{"compound": "Y6Co4NiPd", "space_group": "I4/mmm", "system": "under uniaxial strain of +1.2% in the [100] direction", "method": "r2SCAN", "remark": "without LO-TO splitting", "highest-frequency Γ mode without LO–TO splitting [cm-1]": 192}
{"compound": "CaAlAg4", "space_group": "F-43m", "method": "MACE-MPA-0 (machine-learned potential)", "remark": "without LO-TO splitting", "highest-frequency Γ mode without LO–TO splitting [cm-1]": 211}
{"compound": "CsRbNa2S2", "space_group": "P4mm", "method": "r2SCAN", "remark": "without LO-TO splitting", "highest-frequency Γ mode without LO–TO splitting [cm-1]": 223}
{"compound": "MgZn3Se3Te", "space_group": "R3m", "method": "PET-MAD-S 1.6 (machine-learned potential)", "remark": "without LO-TO splitting", "highest-frequency Γ mode without LO–TO splitting [cm-1]": 302}
{"compound": "AgCuAsO4", "space_group": "I-4", "system": "+3% shear strain between [100] and [001]", "method": "PBEsol", "remark": "without LO-TO splitting", "highest-frequency Γ mode without LO–TO splitting [cm-1]": 742}
{"compound": "CaCoMnGe2", "space_group": "I-4m2", "system": "under biaxial strain of +1.5% in the (001) plane, other dimensions fixed", "method": "r2SCAN", "remark": "without LO-TO splitting", "highest-frequency Γ mode without LO–TO splitting [cm-1]": 256}
{"compound": "BaCaSr4In2O2", "space_group": "I4/mmm", "system": "applied [001]–[100] shear of +2.25%", "method": "MACE-MPA-0 (machine-learned potential)", "remark": "without LO-TO splitting", "highest-frequency Γ mode without LO–TO splitting [cm-1]": 252}
{"compound": "Pb5S4Se", "space_group": "C2/m", "system": "on the lattice of Ca5S4Se", "method": "PBEsol", "remark": "without LO-TO splitting", "highest-frequency Γ mode without LO–TO splitting [cm-1]": 258}